{"compound": "SnGeSi4", "space_group": "Imm2, no. 44", "system": "-2.25% (001) biaxial strain", "method": "GGA-PBEsol", "first-shell Sn bond distance (max.) [Å]": 2.533, "ε⊥ (normal to the (001) plane) [%]": 1.830}
{"compound": "Sn2FeNbO6", "space_group": "Pmm2, no. 25", "system": "-1.6% strain applied along the [010] axis", "method": "rev-vdW-DF2", "first-shell Sn bond distance (max.) [Å]": 2.666, "mean transverse normal strain [%]": 0.757}
{"compound": "ordered SnS0.5Se0.5", "space_group": "Pmn21, no. 31", "system": "-1% (010) biaxial strain", "method": "rev-vdW-DF2", "first-shell Sn bond distance (max.) [Å]": 2.801, "ε⊥ (normal to the (010) plane) [%]": 0.493}
{"compound": "SnPbHf2O6", "space_group": "Amm2, no. 38", "system": "+2% (010) biaxial strain", "method": "r²SCAN", "first-shell Sn bond distance (max.) [Å]": 2.160, "ε⊥ (normal to the (010) plane) [%]": -1.492}
{"compound": "Al2SnO5", "space_group": "Cmcm, no. 63", "system": "+0.8% (001) biaxial strain", "method": "GGA-PBEsol", "first-shell Sn bond distance (max.) [Å]": 2.188, "ε⊥ (normal to the (001) plane) [%]": -0.731}
{"compound": "TiSn3S8", "space_group": "Pm", "system": "+0.8% biaxial strain in the (001) plane", "method": "PBE+D3(BJ)", "first-shell Sn bond distance (max.) [Å]": 2.668, "ε⊥ (normal to the (001) plane) [%]": -0.678}
{"compound": "SnSi2Ge3", "space_group": "Cc, no. 9", "system": "-0.75% (001) biaxial strain", "method": "r²SCAN", "first-shell Sn bond distance (max.) [Å]": 2.619, "ε⊥ (normal to the (001) plane) [%]": 0.281}
{"compound": "TiSn3Se8", "space_group": "P2/m", "system": "+0.75% biaxial strain in the (100) plane", "method": "r2SCAN+D3(BJ)", "first-shell Sn bond distance (max.) [Å]": 2.721, "ε⊥ (normal to the (100) plane) [%]": -0.751}
{"compound": "ordered Sn0.125Ge0.875", "space_group": "Amm2, no. 38", "system": "-2% strain applied along the [100] axis", "method": "GGA-PBEsol", "first-shell Sn bond distance (max.) [Å]": 2.595, "mean transverse normal strain [%]": 0.531}
{"compound": "Sn2Ge3Se2Te3", "space_group": "Cm", "system": "-3% biaxial strain in the (001) plane", "method": "GGA-PBEsol", "first-shell Sn bond distance (max.) [Å]": 3.180}
{"compound": "ordered MgSn0.5Ge0.5N2", "space_group": "Pc, no. 7", "system": "+1.5% (100) biaxial strain", "method": "GGA-PBE", "first-shell Sn bond distance (max.) [Å]": 2.104, "ε⊥ (normal to the (100) plane) [%]": -0.993}
{"compound": "ordered Sn0.125Si0.875", "space_group": "Amm2, no. 38", "system": "+1% (001) biaxial strain", "method": "r²SCAN", "first-shell Sn bond distance (max.) [Å]": 2.544, "ε⊥ (normal to the (001) plane) [%]": -0.761}
{"compound": "ordered Sn0.5Si0.5O2", "space_group": "P21, no. 4", "system": "-0.5% (010) biaxial strain", "method": "GGA-PBEsol", "first-shell Sn bond distance (max.) [Å]": 2.185, "ε⊥ (normal to the (010) plane) [%]": 0.134}
{"compound": "SnSi3O8", "space_group": "C2", "system": "-3.6% biaxial strain in the (001) plane", "method": "GGA-PBEsol", "first-shell Sn bond distance (max.) [Å]": 1.955, "ε⊥ (normal to the (001) plane) [%]": 0.196}
{"compound": "ordered Sn0.4Si0.1Ge0.5", "space_group": "Imm2, no. 44", "system": "-1.5% strain applied along the [010] axis", "method": "r²SCAN", "first-shell Sn bond distance (max.) [Å]": 2.772, "mean transverse normal strain [%]": 0.344}
{"compound": "SnHfSiO6", "space_group": "P2, no. 3", "system": "at 3 GPa", "method": "GGA-PBEsol", "first-shell Sn bond distance (max.) [Å]": 1.919, "dilatation ΔV/V [%]": -4.130}